Calculated properties

ordered Hf₀.₅Zr₀.₅O₂ (P2₁/c)
functional: the RPA on formation and cohesion (on r2SCAN's orbitals)
cohesive energy in the random-phase approximation: 7.36 eV per atom

In₅Sn (Cmmm)
functional: the RPA on formation and cohesion (on r2SCAN's orbitals)
cohesive energy in the random-phase approximation: 2.58 eV per atom